First-principles data

| crystal | symmetry | case | functional | calculated band gap [eV] |
|---|---|---|---|---|
| InAuGeSe4 | I-4 | on the lattice of AgInGeSe4 | HSE06 | 1.39 |